Simulation summary

Q: What does an independent-particle absorption spectrum (r2SCAN+rVV10, shifted to HSE06's gap) give for Cs2KAlAs2 (Ibam, no. 72) (gap: HSE06, wavelength: 589, thickness: 500)?
A: The theoretical energy of the absorption threshold above the fundamental gap is 0.41 eV, the spread in the absorption edge across light polarizations is 0.15 eV, the abs. coeff. (589 nm) is 3.38 per μm, the photovoltaic efficiency limit for an absorber thickness of 500 nm is 17.7 %, the 589 nm refractive index is 3.05 and the birefringence Δn at 589 nm is 0.103.